First-principles data

Within BEEF-vdW, Ta2SiGe3 in Cm is found to have a ΔH<sub>f</sub> of -0.17 eV atom⁻¹.
TaV2Si6 in C222 was studied in MS-PBEl, where its ΔH<sub>f</sub> equals -0.40 eV atom⁻¹.
ordered ScHf<sub>0.5</sub>Zr<sub>0.5</sub>NO<sub>2</sub> in C2, #5 was studied in MS1, where its direction-averaged hole mass m<sub>h</sub> (harmonic mean) equals 0.979 m_e.
Within WC, Ti<sub>2</sub>Mo<sub>2</sub>Rh in I4/mmm, #139 is found to have an average DOS within approximately ±0.2 eV of the Fermi level of 0.475 states/eV per atom.
Pt<sub>4</sub>Al<sub>3</sub>Ge in Pm, #6 was studied in DFT (PBEsol), where its bulk modulus B equals 156 GPa.
Within DFT-LDA, IrSbP in P2<sub>1</sub>/c, #14 (ε<sub>biax</sub> = -1.5% in the (001) plane) is found to have a calculated E<sub>gap</sub> of 0.89 eV.
ScNb<sub>3</sub> in P6<sub>3</sub>/mmc, #194 was studied in r2SCAN+SOC, where its average DOS within approximately ±0.2 eV of the Fermi level equals 1.111 states/eV per atom.
Within HISS, delafossite CuInO2 in R-3m (-0.75% uniaxial strain along [11-20]) is found to have a calculated E<sub>gap</sub> of 2.68 eV.